DFT results

CdSb4Sn2Zn [I-4] was studied in B3PW91, where its V/N equals 33.5 Å3/atom. Pb3FeNb2O9 [P-3m1] was studied in PBEsol, where its V/N equals 12.9 Å3/atom. FeWF6 [Fm-3m] was studied in PET-OMat-S (machine-learned potential), where its V/N equals 17.3 Å3/atom. Within LDA, Fe7Mn [Fm-3m] (remark: doubtful) is found to have a V/N of 9.7 Å3/atom. InAl2CNO [R-3m] was studied in HISS, where its V/N equals 11.3 Å3/atom. Within rSCAN, HfCu2 [P6/mmm] is found to have a V/N of 14.9 Å3/atom. Within r2SCAN, Sn2PbSi [P-6m2] (-1% uniaxial strain along [0001]) is found to have a V/N of 32.3 Å3/atom. Within PET-OMAD-S (machine-learned potential), AgBa2Ca6Zn3 [I4mm] is found to have a V/N of 31.7 Å3/atom.